bare monoclinic ZrO2(001), ordered monolayer of the phosphonic acid C8H19O3P (R-PO(OH)2 → RPO3H* + H*, R = octyl, H* on a surface anion) by optB88-vdW on rev-vdW-DF2 geometries (remark: this kind of calculation missed its lab check; at one density or more, protons moved, so the layer isn't quite the equation's product; at one density or more, includes a rearrangement of the surface) -> packing density with the lowest energy per molecule (out of 2.48 and 3.73) 2.48 molecules/nm²
uncoated AlN(10-10) substrate, ordered monolayer of the carboxylic acid C7HF5O2 (R-COOH → RCOO* + H*, R = pentafluorophenyl, H* on a surface anion) by BEEF-vdW on rev-vdW-DF2 geometries (remark: this kind of calculation missed its lab check) -> packing density with the lowest energy per molecule (out of 2.59, 3.24 and 4.32) 3.24 molecules/nm²